Simulation summary

- intermetallic Zr$_{2}$MnZn (P4/mmm): DFT-r2SCAN Zr-site V$_{zz}$ 2.67 ×10²¹ V/m², asymmetry parameter of the electric field gradient at Zr 0.84, size of the Zr NMR quadrupolar coupling C$_{Q}$ 11.4 MHz, position of the highest-frequency peak in the zirconium NQR spectrum 3.08 MHz, Mn-site V$_{zz}$ 1.82 ×10²¹ V/m², asymmetry parameter of the electric field gradient at Mn 0.00
- Rh$_{2}$Cm$_{5}$O$_{12}$ (C2/m): DFT-r2SCAN Rh-site V$_{zz}$ 5.73 ×10²¹ V/m², asymmetry parameter of the electric field gradient at Rh 0.34
- intermetallic V$_{3}$Cr$_{2}$Ni (P4/mmm): DFT-r2SCAN Cr-site V$_{zz}$ 0.66 ×10²¹ V/m², asymmetry parameter of the electric field gradient at Cr 0.00, size of the Cr NMR quadrupolar coupling C$_{Q}$ 2.40 MHz, position of the highest-frequency peak in the chromium NQR spectrum 1.20 MHz, Ni-site V$_{zz}$ -1.54 ×10²¹ V/m², asymmetry parameter of the electric field gradient at Ni 0.00
- SrY3Ru (P63/mmc): DFT-r2SCAN Sr-site V$_{zz}$ -1.75 ×10²¹ V/m², asymmetry parameter of the electric field gradient at Sr 0.00, size of the Sr NMR quadrupolar coupling C$_{Q}$ 12.9 MHz, position of the highest-frequency peak in the strontium NQR spectrum 2.15 MHz, Y-site V$_{zz}$ -5.89 ×10²¹ V/m², asymmetry parameter of the electric field gradient at Y 0.67
- Ba$_{5}$Bi$_{2}$AsO (Cmc2$_{1}$): r2SCAN+rVV10 As-site V$_{zz}$ -2.42 ×10²¹ V/m², asymmetry parameter of the electric field gradient at As 0.75, size of the As NMR quadrupolar coupling C$_{Q}$ 18.2 MHz, position of the highest-frequency peak in the arsenic NQR spectrum 9.91 MHz, O-site V$_{zz}$ -1.27 ×10²¹ V/m², asymmetry parameter of the electric field gradient at O 0.14
- intermetallic Pd$_{2}$TaIn (P4/mmm): DFT-r2SCAN Pd-site V$_{zz}$ 2.49 ×10²¹ V/m², asymmetry parameter of the electric field gradient at Pd 0.00, size of the Pd NMR quadrupolar coupling C$_{Q}$ 39.8 MHz, position of the highest-frequency peak in the palladium NQR spectrum 11.9 MHz, Ta-site V$_{zz}$ 1.67 ×10²¹ V/m², asymmetry parameter of the electric field gradient at Ta 0.00
- YCuS2 (P2/m): DFT-r2SCAN Cu-site V$_{zz}$ 1.08 ×10²¹ V/m², asymmetry parameter of the electric field gradient at Cu 0.34, size of the Cu NMR quadrupolar coupling C$_{Q}$ 5.75 MHz, position of the highest-frequency peak in the copper NQR spectrum 2.93 MHz
- yttrium manganese zinc carbide (Y$_{2}$MnZnC) (P4/mmm): DFT-r2SCAN Zn-site V$_{zz}$ -0.39 ×10²¹ V/m², asymmetry parameter of the electric field gradient at Zn 0.00, size of the Zn NMR quadrupolar coupling C$_{Q}$ 1.16 MHz, position of the highest-frequency peak in the zinc NQR spectrum 0.347 MHz, C-site V$_{zz}$ -1.08 ×10²¹ V/m², asymmetry parameter of the electric field gradient at C 0.00